With r²SCAN, we obtain for a Zn atom (bonded to 4 O; 2.51 Å from the defect) at interstitial H (charge +1; as a hydroxyl; nearest metals Ga at 2.5 Å, Zn at 2.5 Å, Zn at 2.5 Å, Zn at 2.6 Å and Ga at 3.0 Å) in amorphous-phase InGaZnO<sub>4</sub> (remark: such values missed their lab check; a learned potential made the glass) a C_Q(⁶⁷Zn) of 22.6 MHz and an EFG asymmetry parameter η of 0.28.